First-principles data

According to GGA-PBEsol, Hf4O5 in I4/m has an enthalpy of formation of -2.74 eV per atom.
At the LDA+U level, neutral W on the Cr site (W_{Cr}) in trirutile Cr2WO6 (36-site supercell) (remark: not the ground state) shows a total spin magnetic moment of the cell of 21.95 μB and a maximum local spin moment of 2.952 μB.
At the MACE-MPA-0 (machine-learned potential) level, SrCaU2O8 in P2/m shows a B_0 of 143 GPa.
According to HSE06, BaSr3Cu2As2O2 in Pm has an enthalpy of formation of -1.52 eV per atom.
At the HISS+SOC level, BaSn2O3(110) in C2/c (film thickness 10.0 Å) shows an ionization potential (IP) of 4.55 eV.
According to r²SCAN, Ag6InAu in Pmm2 has a mass density of 11.18 g/cc, an average nearest-neighbor distance of 2.902 Å, an average distance from In to its 12 nearest neighbors of 2.938 Å and an average distance from Au to its 12 nearest neighbors of 2.925 Å.
According to PET-OMAD-S+D3(BJ) (machine-learned potential), a neutral In interstitial (In_{i}) in In5Ga3Se7S in P1 (32-atom simulation cell, with respect to the elemental phases) has a formation energy E_f of 1.27 eV.
At the GGA-PBEsol level, In6GaSn2(100) in C2/m (film thickness 12.4 Å) shows a surface energy of 0.53 J m-2.
According to LDA, an In substitutional on Ga (In_{Ga}) in Ca3GaO in Pm-3m (sublattice concentration 1/8) (remark: doubtful: it includes the strain energy of another functional's geometry) has a substitutional energy of -0.25 eV.
At the HSE06 level, Ba2Se3(110) in I41md (film thickness 8.6 Å) shows an average nearest-neighbor distance of 2.843 Å, a film thickness measured between the outermost atomic centers of 8.738 Å and a shortest interatomic distance of 2.378 Å.
According to HSE06, CuZnBi(110) in F-43m (film thickness 10.9 Å) has a computed band gap of 0.00 eV.
According to GGA-PBEsol, a (101) film of Ti3MoCo2 (about 9 Å thick ({310} on the underlying cubic axes), with Ir for the outermost Co) has an average nearest-neighbor distance of 2.514 Å, a separation of the outermost nuclei along the surface normal of 7.369 Å and a first-neighbor distance from a substitutional site to the film's host atoms of 2.473 Å.